DFT results

r2SCAN gives a neutral oxygen-site vacancy (next to 3 Co and 1 Ni) in nickel cobalt oxide [#74] (supercell of 28 atoms) a near-Fermi-level density of states (DOS, window half-width ≈ 0.4 eV) of 0.433 states/eV per atom, a spin polarisation of the electronic states near the Fermi level of 7.73 %, a total spin magnetic moment of the cell of 20.24 Bohr magnetons and a largest atomic spin magnetic moment of 2.423 Bohr magnetons.